Computed values

At the r2SCAN+rVV10 level, OsBeSi [I4mm] shows an incompressibility of 259 GPa.